1. NbVNi (Amm2, no. 38), tantalum-for-vanadium substitution (site 1 of 3), 1 in 12: r2SCAN+SOC near-Fermi-level density of states (DOS, window half-width ≈ 0.4 eV) 1.075 states/eV per atom
2. Fe2Ir (C2/m), (001) surface, 11.7 Å film: HSE06 near-Fermi-level density of states (DOS, window half-width ≈ 0.2 eV) 0.402 states/eV per atom, spin polarisation near the Fermi level -38.47 %, maximum site-projected spin moment 3.382 μB
3. K2C4N4IBr (C2/m, no. 12): r2SCAN mean atomic volume 24.3 A^3/atom
4. Hf3PtAl3Ge2 (P-62m): PBEsol (remark: without LO-TO splitting) maximum zone-center phonon frequency (no LO-TO splitting) 352 1/cm
5. PtNi3Al6 (11-20) (P3m1, no. 156), 4.1 Å film: HSE06 electron work function 4.66 eV
6. LuSbI6 (C2, no. 5), two-dimensional crystal, 1 layer: rVV10 calculated smallest valence-to-conduction band gap at the same k-point 2.648 eV
7. Ca2SnO4 (Pbam, no. 55), rhodium-for-calcium substitution, 1 in 8: HSE06 (remark: doubtful) calculated largest gap near EF 2.894 eV [observed: undoped Ca2SnO4 (Pbam): band gap 5.05 eV]
8. Cd5ZnTe6 (10-10) (P31m, no. 157), 13.6 Å film: HSE06 γ_surf 0.20 J m⁻²